With r2SCAN, we obtain for the (001) surface of Ta4MoC4 (I4/m) (remark: on (001), C next to Mo and Ta, O to Ta) a barrier to splitting adsorbed CO in r2SCAN of 0.77 eV and an energy of CO's fragments side by side in r2SCAN of -2.95 eV. Calculations on a (0001)-oriented surface of Hf₄BN₂ (R3̄m, #166) with r2SCAN (remark: on (0001), next to Hf) yield a barrier to splitting adsorbed CO in r2SCAN of 1.01 eV, a transition-state energy for splitting CO in r2SCAN of -2.63 eV and an energy of CO's fragments side by side in r2SCAN of -6.51 eV.